Calculated properties

short-circuited Rh(110)/ZrO2(001)/Rh(110) capacitor with a monoclinic (P21/c) film, film of 8 cation layers held to the polar phase's cell, 2-fold axis a along the polar phase's long axis, face-centred cubic Rh in-plane strained to the film, abrupt, single domain by RPBE on r2SCAN+rVV10 geometries (remark: not checked against measurements) → energy relative to the same capacitor with a polar film -96 meV per formula unit, part of the energy relative to the polar capacitor that comes from the two interfaces and the field -0.24 J/m²
a shorted capacitor of monoclinic (P21/c) Hf0.5Zr0.5O2 (001) between Ta-ended TaN(111) electrodes, 8 cation planes thick, ordered alloy, clamped to the polar phase's lattice, twofold axis a along the polar phase's long axis, rock-salt TaN strained to fit the film, abrupt single-domain model by r2SCAN+rVV10 (remark: not checked against measurements; an electrode reconstructed in the reference capacitor) → energy relative to the same capacitor with a polar film -22 meV per formula unit, part of the energy relative to the polar capacitor that comes from the two interfaces and the field 0.12 J/m²